Computed values

ordered CsHgBrI₁.₅Cl₀.₅ [Pm] by DFT-r2SCAN => volume 45 Å³/atom
Nb2Ru3Sn2 [R3m] by DFT-r2SCAN => lattice constant a 4.443 Å, lattice constant c 21.56 Å
ScAgGa [P6₃/mmc], Ta dopant on a Sc site, 1-in-12 replacement by optPBE-vdW (remark: doubtful: it includes the strain energy of another functional's geometry) => substitution energy 1.5 eV
LaAgO (100) surface [P4/nmm], slab thickness = 10.0 Å by MS0 (remark: doubtful: it includes the strain energy of another functional's geometry) => surface energy 0.7 J/m2